Calculated properties

At the GAM level, Cd2SeS (Cmmm) shows a V/N of 31 Å^3/atom. At the DFT (r2SCAN) level, LaAuMgSb<sub>2</sub> (P3m1) shows a V/N of 30 Å^3/atom. According to DFT (LDA), Hf2RuAl3 (R-3m) has a V/N of 16 Å^3/atom. According to r2SCAN+rVV10, Nb<sub>5</sub>VMo<sub>2</sub> (C2) has a V/N of 17 Å^3/atom. According to rev-vdW-DF2, Ca<sub>2</sub>LaAlN (P4/mmm) has a V/N of 25 Å^3/atom. At the hybrid DFT (HSE06) level, Ca<sub>2</sub>Pt<sub>5</sub>AuAl<sub>4</sub> (Cmmm) (+1.5% [001] uniaxial strain) shows a V/N of 18 Å^3/atom. At the HSE06+D3(BJ) level, AlInSi<sub>2</sub>S<sub>6</sub> (Cm) (+1.2% [100] uniaxial strain) shows a V/N of 20 Å^3/atom. At the DFT (r2SCAN) level, Hf<sub>2</sub>ScN (P6<sub>3</sub>/mmc) (+2.4% [11-20] uniaxial strain) shows a V/N of 18 Å^3/atom. At the DFT (PBEsol) level, Bi3AlO (Pm-3m) shows a V/N of 23 Å^3/atom. According to hybrid DFT (HSE06), Sr<sub>2</sub>MnO<sub>3</sub> (Immm) (+0.5% [010] uniaxial strain) has a V/N of 15 Å^3/atom. According to r2SCAN+D3(BJ)-ATM, ordered Ba<sub>2</sub>Se<sub>0.5</sub>S<sub>2.5</sub> (Cm) has a V/N of 30 Å^3/atom. At the vdW-DF-cx level, Pt<sub>5</sub>In (P-62m) (-0.8% equibiaxial strain in (0001)) shows a V/N of 16 Å^3/atom. At the hybrid DFT (HSE06) level, Zn2SnGeBi4 (I-4) shows a V/N of 33 Å^3/atom. According to hybrid DFT (HSE06), Al5NAs4 (R3m) has a V/N of 20 Å^3/atom. According to DFT (PBEsol), MgZn3Se2Te2 (P3m1) (at 4 GPa) has a V/N of 25 Å^3/atom. At the PET-OMat-S (machine-learned potential) level, MgZn<sub>4</sub>S<sub>3</sub>Se<sub>2</sub> (R3m) (+2.4% [1-100] uniaxial strain) shows a V/N of 22 Å^3/atom.